Calculated properties

DFT (PBEsol) predicts that Nb at the coincidence interface of Cu(111) with Si-terminated 3C-SiC(111) (one solute atom per 0.72 nm², matched at 13:9 surface cells, rotated by 13.9°, SiC strained by -1.4% and -1.4%) (remark: not checked against measurements; an idealized interface, with no sites tried inside the SiC) has a segregation energy from a substitutional site in bulk Cu (negative if bound) (most stable site) of -1.18 eV.
r2SCAN+rVV10 on rev-vdW-DF2 geometries predicts that an ordered monolayer of the phosphonic acid C12H11O3P (R-PO(OH)2 → RPO3H* + H*, R = biphenyl-4-yl, H* on a surface anion) on (1̄11) face of bare monoclinic ZrO₂ (packing density 2.25 molecules/nm², 1 per supercell) (remark: not checked against measurements; protons moved, so the layer isn't quite the equation's product) has a reaction energy per molecule (from the uncoated surface and the gas, negative if favourable) of -4.08 eV.
binary-encounter-Bethe (BEB) theory on G0W0 levels//ωB97X-D3(BJ) predicts that gaseous Si(NH2)4 (name: tetraaminosilane) (remark: this method missed its lab check) has a peak total electron-impact ionization cross section of 14.5 Å².
r2SCAN meta-GGA predicts that the Rh2Si-terminated MnP-type RhSi(101) / 4 atomic planes of hcp Ru(0001) / Rh2Si-terminated MnP-type RhSi(101) junction (listed from the bottom up, matched at 3:12:3 surface cells, strained by up to 2.8%, close-packed rows parallel, the two leads twinned) (remark: an idealized interface) has an interlayer spacing (between the Ru and the upper RhSi) of 2.19 Å.